{"compound": "α-PbO2-type TiO2 with 2 Pb for Ti and 2 O vacancies in 8 formula units", "system": "lowest arrangement found, stress-free", "method": "HSE06 on r2SCAN+rVV10 geometries", "remark": "the same calculation in r2SCAN+rVV10 missed its lab check; the rutile cell is probably only metastable; the rutile cell is partly reconstructed; the α-PbO2-type cell is probably only metastable; the α-PbO2-type cell is partly reconstructed; these methods wrongly put other TiO2 phases below rutile; the α-PbO2-type cell's phonons weren't tested", "energy difference ΔE relative to the rutile structure [meV per formula unit]": -70.6}
{"compound": "amorphous InGaZnO₄ generated with a cooling rate of 270 K/ps", "system": "O atom (bonded to 2 In and 2 Zn at 1.95 to 2.27 Å), defect-free, melt-quenched sample 2", "method": "LAK on r2SCAN geometries", "remark": "such values missed their lab check; a learned potential made the glass", "nuclear quadrupole coupling constant C_Q of ¹⁷O [MHz]": 2.33}
{"compound": "amorphous oxide with a metal composition of In:Ga:Zn = 1:1:2", "system": "O atom (bonded to 1 In and 3 Zn; 3.88 Å from the defect) at interstitial H (charge +1; as a hydroxyl; nearest metals Zn at 2.6 Å, In at 2.6 Å, In at 2.8 Å, Zn at 2.8 Å and Ga at 3.0 Å)", "method": "r2SCAN", "remark": "not checked against measurements; a learned potential made the glass; without the cell's charged background, about 0.2 eV higher per unit of positive charge; with the core hole its sign may differ", "initial-state contribution to the O 1s binding energy shift from the average over O atoms in the defect-free film [eV]": 0.61, "initial-state O 1s core-level shift (CLS) from the same atom's binding energy in the pristine structure [eV]": 0.16}
{"compound": "HNEtMe adsorbed on Si(100)-(2×1), with one Cl on each dimer atom", "system": "molecular adsorbate, areal density 0.85 nm⁻²", "method": "HSE06-D3//r2SCAN+rVV10", "remark": "not checked against measurements", "adsorbate binding energy Eb (more negative = stronger binding) [eV]": -0.31}